Task: estimate the r²SCAN result for La8CoNi2 (Pbcm).
Answer: largest atomic moment 0.16 μB, magnetisation 0.03 T and size of the spin polarisation at Fermi level 3 %